B3LYP-D4/C-PCM with no outer waters run on aqueous species Si(C2H4NO2)(OH)5²⁻, octahedral, singlet, ligand bound by 1 amine N; ligand, in any protonation state: glycinate finished: bond length from Si to the ligand's amine N = 2.154 Å, shortest bond length from Si to hydroxide = 1.765 Å, longest bond length from Si to hydroxide = 1.782 Å